PET-OMat-S (machine-learned potential) gives PtNiAuZn (F-43m) an elastic stiffness constant C11 of 140.7 GPa, an elastic stiffness constant C12 of 176.4 GPa and an elastic stiffness constant C44 of 87.23 GPa.
r²SCAN gives ScAlN2 (R-3m) (+3% uniaxial strain along [11-20]) a cell length a of 3.041 Å, a c-axis lattice parameter of 14.71 Å, a density of 4.151 g/cm^3, an average nearest-neighbor distance of 2.076 Å, a shortest N nearest-neighbour distance of 2.040 Å and a distance from N to its farthest first-shell neighbor of 2.224 Å.
r2SCAN+D3(BJ) predicts that HgPbF6 (P4/mmm) has an atomic volume of 20.8 Å³ per atom.
r²SCAN predicts that Mo2C (Pbcn) has a near-Fermi-level density of states (DOS, window half-width ≈ 0.4 eV) of 0.543 states/eV per atom.
PET-MAD-S 1.6 (machine-learned potential) gives Ti2NbTa2C5 (R3m) (-1% biaxial strain in the (0001) plane) an atomic volume of 10.7 Å³ per atom.
r2SCAN+D3(BJ) predicts that a sheet of Bi2InSbTe6 (remark: doubtful) has an ionization potential (IP) of 5.30 eV.
PET-OMat-S (machine-learned potential) predicts that TiZrS4 (P-3m1) (remark: doubtful: it includes the strain energy of another functional's geometry) has a ΔE_f of -1.37 eV atom⁻¹.
WC predicts that FeMoPSb (P3m1) has a DOS at the Fermi level of 0.886 states/eV per atom, an average band velocity magnitude at E_F of 2.390 10⁵ m/s, a spin polarization ratio near the Fermi energy of -50.68 % and a largest local spin magnetic moment μ_spin of 1.134 Bohr magnetons.
PBEsol predicts that GaAl2B3N6 (Cm) has a ΔE_f of -0.96 eV atom⁻¹.
PET-OMAD-S (machine-learned potential) gives Ga2NP (P-3m1) (remark: doubtful: it includes the strain energy of another functional's geometry) a ΔE_f of 0.23 eV atom⁻¹.
Stillinger-Weber (force field) predicts that Cd6S3Se2Te (Cm) has a minimum optical phonon frequency ω_min at the Γ point (imaginary modes negative) of 64.41 1/cm.
PBE predicts that InLi7O4 (C2/m) has a calculated E_g of 0.77 eV.